Simulation summary

hexagonal Hf3Rh2PdAl3 [P-62m, No. 189], (10-10)-oriented surface, 6.2 Å film by PBEsol → work function 4.0 eV
cubic LaYAgZn [F-43m, No. 216], (110)-oriented surface, 7.7 Å film by LDA → work function 3.4 eV
Sc3Ir2In3, slab cut parallel to the (10-10) plane, about 13 Å thick (on the ordered crystal's own axes) by mBEEF → work function 3.6 eV
tetragonal Nb5Te4 [I4/m, No. 87], (101)-oriented surface, 6.8 Å film by r²SCAN → work function 4.0 eV
Ni5AsTe2 [I4/mmm], sheet, 2 layers by r2SCAN+rVV10 → work function 4.3 eV
rhombohedral Au2SbTe [R-3m, No. 166], (11-20)-oriented surface, 8.1 Å film by r²SCAN → work function 4.9 eV
tetragonal Ti2NbC2N [I4mm, No. 107], (110)-oriented surface, 13.0 Å film by r2SCAN+rVV10 → work function 3.6 eV
3R-CuGaO2, (10-10)-oriented surface, 6.9 Å film by r²SCAN → work function 5.7 eV
TaAu, slab cut parallel to the (101) plane, about 8 Å thick ({221} on the underlying cubic axes), with Cu for the outermost Au by PBEsol → work function 4.4 eV
Mo [Pm-3n], (001) surface, 3.1 Å film by r²SCAN → work function 4.2 eV; vs expt.: Mo (Im-3m): work function = 4.5 eV (single crystal, (001) face, thermionic emission)
TiMnIrZn, slab cut parallel to the (110) plane, about 8 Å thick by PBEsol → work function 4.6 eV
monoclinic Hf2Zr2VN5 [C2/m, No. 12], (100)-oriented surface, 13.7 Å film by r²SCAN → work function 4.0 eV
orthorhombic Sr3As2 [Immm, No. 71], (100)-oriented surface, 9.1 Å film by PBEsol → work function 2.9 eV
monoclinic ScNb2O6 [P21/c, No. 14], (010)-oriented surface, 7.1 Å film by r²SCAN → work function 4.3 eV
tetragonal ZrPd5In4 [P4/mmm, No. 123], (110)-oriented surface, 9.4 Å film by r2SCAN+SOC → work function 4.4 eV
tetragonal MgY2Ga2 [P4/mbm, No. 127], (100)-oriented surface, 7.3 Å film by vdW-DF3-opt2 → work function 3.4 eV
tetragonal U2Fe2Sn [P4/mbm, No. 127], (100)-oriented surface, 10.8 Å film by LDA → work function 3.7 eV
hexagonal Ca2HfIr3 [P63/mmc, No. 194], (10-10)-oriented surface, 4.9 Å film by vdW-DF-C09 → work function 2.2 eV
Cu7Zn2, slab cut parallel to the (10-10) plane, about 12 Å thick by r²SCAN → work function 4.8 eV
Ba2Zn2Al [C2/m], (010) surface, 4.9 Å film by PBEsol → work function 2.3 eV
tetragonal WPt8 [I4/mmm, No. 139], (001)-oriented surface, 7.8 Å film by HSE06 → work function 5.5 eV
orthorhombic Sn3CuO4 [Amm2, No. 38], two-dimensional crystal, 1 layer by r2SCAN+SOC (remark: doubtful) → work function 4.7 eV
monoclinic PtSbAs [P21/c, No. 14], (110)-oriented surface, 8.8 Å film by r²SCAN → work function 4.6 eV
tetragonal ScZr4Ru5 [P4/mmm, No. 123], (110)-oriented surface, 6.8 Å film by HSE06 → work function 4.3 eV
tetragonal VPtGa [I4mm, No. 107], (110)-oriented surface, 7.8 Å film by HSE06 → work function 4.4 eV
monoclinic PtNb2S6 [C2/m, No. 12], two-dimensional crystal, 1 layer by r2SCAN+rVV10 (remark: doubtful) → work function 5.7 eV
hexagonal NbMoRuC [P-6m2, No. 187], (11-20)-oriented surface, 4.5 Å film by r²SCAN → work function 3.9 eV
HfNbPd, (100) film, about 8 Å thick (on the ordered crystal's own axes), with Ag for the outermost Pd by HSE06 → work function 3.6 eV
monoclinic Ti3TaNb [C2/m, No. 12], (110)-oriented surface, 6.4 Å film by HSE06 → work function 3.5 eV
ZrTiPd2, slab cut parallel to the (110) plane, about 13 Å thick (on the ordered crystal's own axes), with Zn for the outermost Pd by r²SCAN (remark: doubtful) → work function 3.9 eV
tetragonal ZrIn2Al [I4/mmm, No. 139], (100)-oriented surface, 4.1 Å film by r2SCAN+D3(BJ) → work function 4.0 eV
tetragonal La2ScZn [P4mm, No. 99], (110)-oriented surface, 10.0 Å film by r²SCAN → work function 2.9 eV